r²SCAN predicts that Pb₂NbO₈Se₂Cl (No. 4) has a longitudinal piezoelectric e constant maximised over direction of 1.04 C m⁻², a largest longitudinal piezoelectric modulus d of 10.0 pC/N, a maximum shear piezoelectric charge constant of 11.1 pC/N, a magnitude of dh of 11.1 pC/N, a largest longitudinal piezoelectric voltage constant of 36.8 mV m/N and a largest electromechanical coupling k_t² of 3.9 %.